Simulation summary

* monoclinic PtSeTe in C2/m: rev-vdW-DF2 (remark: doubtful: it includes the strain energy of another functional's geometry) formation energy from the elements -0.34 eV per atom
* Al2PSb in Pmc21, -0.5% biaxial strain in the (001) plane: PBE0 calculated minimum direct band gap 2.118 eV